First-principles data

We ran PBEsol on rescaled r2SCAN geometries on the Cl interstitial in NbN (niobium nitride) [P-6m2] (kick-out configuration with Cl on the N site, in equilibrium with 1 bar Cl2, provided no compound precipitates) (remark: not checked against measurements; the small cell strains the interstitial, raising its energy) and found that its log10 of the chlorine solubility (atoms per host atom) at 100 °C is -110.6, its log10 of the chlorine solubility (atoms per host atom) at 400 °C is -63.4 and its log10 of the chlorine solubility (atoms per host atom) at 800 °C is -41.4. We ran r2SCAN+rVV10 on rescaled r2SCAN geometries on the Cl interstitial in Mo2C (molybdenum carbide) [Pbcn] (at 1 bar Cl2, assuming no compound formation) (remark: not checked against measurements; the lowest interstitial has a host atom off its site, which may take a high barrier to reach; in the undisturbed crystal it would dissolve less, bind to vacancies more strongly and perhaps move faster) and found that its log10 of the chlorine solubility (atoms per host atom) at 100 °C is -69.4, its log10 of the chlorine solubility (atoms per host atom) at 400 °C is -40.7 and its log10 of the chlorine solubility (atoms per host atom) at 800 °C is -27.4. When the Cl interstitial in MoP (molybdenum phosphide) [P-6m2] (HCl and H2 partial pressures of 1 bar each, compound formation neglected) is calculated with r²SCAN (remark: not checked against measurements), the log10 of the chlorine solubility (atoms per host atom) at 100 °C is -105.9, the log10 of the chlorine solubility (atoms per host atom) at 400 °C is -61.3 and the log10 of the chlorine solubility (atoms per host atom) at 800 °C is -40.5.